Computed values

* delta-TiH₂ [Fm3̄m], Ti-site Hf, substituted fraction x = 1/16: r2SCAN a 4.430 Å, mean dopant-site bond length (CN = 8) 1.986 Å, relative change in mean atomic volume 1.408 %
* Ag1 Al2 Co1 [P4/mmm]: r2SCAN a 2.875 Å, cell parameter along the c axis 6.673 Å
* C2 Ge1 Si1 [P4̄m2], Ge-site In, substituted fraction x = 1/8: r2SCAN a 3.173 Å, cell parameter along the c axis 4.508 Å, mean dopant-site bond length (CN = 4) 2.152 Å, relative change in mean atomic volume 2.199 %
* Al1 As2 In4 Sb3 [R3m]: PBE a 4.510 Å, cell parameter along the c axis 55.22 Å, crystallographic density Dx 5.129 g cm⁻³, ⟨dNN⟩ 2.708 Å, shortest nearest-neighbor distance 2.672 Å
* GeSi2 [P-3m1], P substituting for Ge, under +1% of biaxial strain in the (0001) plane ({111} on the underlying cubic axes), 1 in 8: PBEsol a 3.934 Å, cell parameter along the c axis 9.337 Å, mean dopant-site bond length (CN = 4) 2.368 Å, relative change in mean atomic volume -1.445 %
* Si8 Ti3 Zr1 [Amm2]: r2SCAN a 7.176 Å, unit-cell parameter b 3.574 Å, cell parameter along the c axis 13.89 Å
* S [P3₂21]: PBE a 5.168 Å, cell parameter along the c axis 4.407 Å
* Hf2SeTe3 [P3m1], Bi substituting for Te (site 3 of 3), 1 in 12: r²SCAN+rVV10 a 3.812 Å, cell parameter along the c axis 14.05 Å, mean dopant-site bond length (CN = 3) 3.164 Å, relative change in mean atomic volume -0.414 %
* Pt1 Se2 Te2 Ti1, Te-site Sb (next to 3 Ti) in a sheet, substituted fraction x = 1/8: PBEsol a 3.783 Å, thickness excluding van der Waals radii 8.464 Å, mean dopant-site bond length (CN = 3) 2.840 Å, areal strain based on area per atom 0.242 %
* O4 Ti1 Zr1 [Pc]: PBEsol a 4.948 Å, unit-cell parameter b 4.953 Å, cell parameter along the c axis 5.340 Å, crystallographic density Dx 5.186 g cm⁻³, ⟨dNN⟩ 1.910 Å, β (conventional cell) 96.42 °; vs experimental value: O4 Ti1 Zr1 (orthorhombic, Pbcn): density = 5.06 g/cm³
* Ga1 In1 Se1 Te1 [R3m]: PBE+D3(BJ) a 4.041 Å, cell parameter along the c axis 24.77 Å
* Co1 Ni3 Si8 [Cmmm]: PBEsol a 7.574 Å, unit-cell parameter b 10.70 Å, cell parameter along the c axis 3.785 Å
* Mg2 O3 Zn1 [I4/mmm], O-site F (next to 2 Mg and 4 Zn), substituted fraction x = 1/15: PBEsol a 3.024 Å, cell parameter along the c axis 12.80 Å, mean dopant-site bond length (CN = 6) 2.237 Å, relative change in mean atomic volume 2.867 %
* SnSi5C6 [P3m1], P substituting for Si (site 1 of 5), 1 in 15: PBE a 3.166 Å, cell parameter along the c axis 15.68 Å, mean dopant-site bond length (CN = 4) 1.842 Å, relative change in mean atomic volume -0.620 %
* Cd1 Mg2 O6 Zn3 [P3m1], O-site N (site 3 of 6), substituted fraction x = 1/18: PBE a 3.336 Å, cell parameter along the c axis 16.29 Å, mean dopant-site bond length (CN = 4) 2.043 Å, relative change in mean atomic volume 0.592 %
* C14 YOs₂ [P6₃/mmc], Y-site Gd, substituted fraction x = 1/12: PBEsol a 5.252 Å, cell parameter along the c axis 8.810 Å, mean dopant-site bond length (CN = 16) 3.143 Å, relative change in mean atomic volume 0.084 %